- orthorhombic vanadium ruthenium nickel silicide VRuNiSi3 [Pmm2, No. 25]: PBEsol density of states N(E) averaged over approximately EF ± 0.2 eV 0.440 states/eV per atom
- hexagonal Y3Pd2In3 intermetallic [P-62m, No. 189], -2.4% biaxial strain in the (0001) plane, other dimensions held: r2SCAN density of states N(E) averaged over approximately EF ± 0.2 eV 0.573 states/eV per atom, E_strained − E_unstrained 17.09 meV/atom, half-trace of the in-plane stress tensor (compression negative) -5.089 GPa
- Ta4SnC2Se [P-6m2], +3% uniaxial strain along [1-100], other dimensions held: PBEsol density of states N(E) averaged over approximately EF ± 0.2 eV 0.395 states/eV per atom, uniaxial stress (tension positive) 7.896 GPa
- orthorhombic tantalum niobium arsenide TaNb2As3 [Immm, No. 71], at 3 GPa: r2SCAN density of states N(E) averaged over approximately EF ± 0.2 eV 0.725 states/eV per atom